r2SCAN meta-GGA predicts that an O atom (bonded to 2 Ga and 1 Zn; 3.34 Å from the defect) at interstitial H (charge -1; as H on metal; nearest metals Ga at 1.6 Å, Zn at 2.0 Å, Ga at 3.1 Å, Zn at 3.1 Å and Zn at 3.2 Å) in amorphous oxide of Ga and Zn in the atomic ratio 5:1 (remark: not checked against measurements; a learned potential made the glass; usually not the lowest form at this charge; includes a lasting rearrangement of the glass; without the cell's charged background, about 0.2 eV higher per unit of positive charge; with the core hole its sign may differ) has an O 1s binding energy shift in the initial-state approximation, relative to the O mean in the pristine film of -0.15 eV and an initial-state O 1s core-level shift (CLS) from the same atom's binding energy in the pristine structure of 0.09 eV. r2SCAN meta-GGA gives an O atom (of a hydroxyl; neighbours Zn at 1.91 Å (which has 4 O), In at 2.18 Å (6 O); H at 0.973 Å; 0.97 Å from the defect) at interstitial H (charge +1; as a hydroxyl; nearest metals Zn at 2.4 Å, Ga at 2.6 Å, In at 2.7 Å, Ga at 2.9 Å and Ga at 3.3 Å) in amorphous InGaZnO_x (In/Ga/Zn molar ratio 1/4/1) (remark: not checked against measurements; a learned potential made the glass; without the cell's charged background, about 0.2 eV higher per unit of positive charge; with the core hole its sign may differ) an O 1s binding energy shift in the initial-state approximation, relative to the O mean in the pristine film of 0.11 eV and an initial-state O 1s core-level shift (CLS) from the same atom's binding energy in the pristine structure of 0.64 eV. r2SCAN meta-GGA gives an O atom (neighbours In at 2.16 Å (which has 5 O), In at 2.18 Å (4 O), In at 2.27 Å (5 O), In at 2.30 Å (6 O); 2.48 Å from the defect) at an O vacancy holding one H (charge +1; as H on metal; the missing O was bonded to 2 In and 1 Ga; nearest metals In at 1.9 Å, Ga at 2.0 Å, In at 2.5 Å, In at 3.4 Å and In at 3.4 Å) in amorphous oxide of In and Ga in the atomic ratio 2:1 (remark: not checked against measurements; a learned potential made the glass; without the cell's charged background, about 0.2 eV higher per unit of positive charge; with the core hole its sign may differ) an O 1s binding energy shift in the initial-state approximation, relative to the O mean in the pristine film of 0.47 eV and an initial-state O 1s core-level shift (CLS) from the same atom's binding energy in the pristine structure of 0.52 eV. r2SCAN meta-GGA gives an O atom (bonded to 3 In and 1 Ga; 3.37 Å from the defect) at interstitial H (charge -1; as a hydroxyl; nearest metals In at 2.6 Å, In at 2.6 Å, Ga at 2.7 Å, In at 2.7 Å and Ga at 3.0 Å) in amorphous InGaZnO_x (In/Ga/Zn molar ratio 3/2/1) (remark: not checked against measurements; a learned potential made the glass; it may ionize in a larger cell; metals trap two of the electrons, and in HSE06 such forms are almost never as stable as charge +1; without the cell's charged background, about 0.2 eV higher per unit of positive charge; with the core hole its sign may differ) an O 1s binding energy shift in the initial-state approximation, relative to the O mean in the pristine film of -0.14 eV and an initial-state O 1s core-level shift (CLS) from the same atom's binding energy in the pristine structure of 0.10 eV. r2SCAN meta-GGA predicts that an O atom (neighbours Ga at 1.89 Å (which has 4 O), Ga at 1.90 Å (5 O), In at 2.33 Å (6 O), In at 2.48 Å (6 O)) in amorphous InGaZnO_x (In/Ga/Zn molar ratio 2/1/2) (quenched structure 7, no defects) (remark: not checked against measurements; a learned potential made the glass) has an O 1s binding energy shift in the initial-state approximation, relative to the O mean in the pristine film of 0.79 eV. r2SCAN meta-GGA predicts that an O atom (bonded to 3 Ga; 2.64 Å from the defect) at an O vacancy (charge +2; the missing O was bonded to 2 Ga and 1 Zn; nearest metals Zn at 1.9 Å, Ga at 2.5 Å, Ga at 2.8 Å, Ga at 2.8 Å and Ga at 3.2 Å) in amorphous oxide of Ga and Zn in the atomic ratio 2:1 (remark: not checked against measurements; a learned potential made the glass; without the cell's charged background, about 0.2 eV higher per unit of positive charge; with the core hole its sign may differ) has an O 1s binding energy shift in the initial-state approximation, relative to the O mean in the pristine film of 0.74 eV and an initial-state O 1s core-level shift (CLS) from the same atom's binding energy in the pristine structure of 0.28 eV. r2SCAN meta-GGA gives an O atom (bonded to 3 Ga; 2.75 Å from the defect) at an O vacancy holding two H (charge +2; as one H on metal and a hydroxyl; the missing O was bonded to 3 Ga; nearest metals Ga at 1.8 Å, Ga at 1.9 Å, Ga at 2.3 Å, Ga at 3.0 Å and Ga at 3.7 Å) in amorphous Ga₂O₃ (remark: not checked against measurements; a learned potential made the glass; without the cell's charged background, about 0.2 eV higher per unit of positive charge; with the core hole its sign may differ) an O 1s binding energy shift in the initial-state approximation, relative to the O mean in the pristine film of 0.28 eV and an initial-state O 1s core-level shift (CLS) from the same atom's binding energy in the pristine structure of 0.21 eV. r2SCAN meta-GGA predicts that an O atom (bonded to 3 Ga; 3.47 Å from the defect) at interstitial H (charge -1; as a hydroxyl; nearest metals Ga at 2.4 Å, Ga at 2.7 Å, In at 2.7 Å, Ga at 2.8 Å and In at 3.2 Å) in amorphous oxide of In and Ga in the atomic ratio 1:5 (remark: not checked against measurements; a learned potential made the glass; it may ionize in a larger cell; metals trap two of the electrons, and in HSE06 such forms are almost never as stable as charge +1; without the cell's charged background, about 0.2 eV higher per unit of positive charge; with the core hole its sign may differ) has an O 1s binding energy shift in the initial-state approximation, relative to the O mean in the pristine film of 0.26 eV and an initial-state O 1s core-level shift (CLS) from the same atom's binding energy in the pristine structure of 0.01 eV.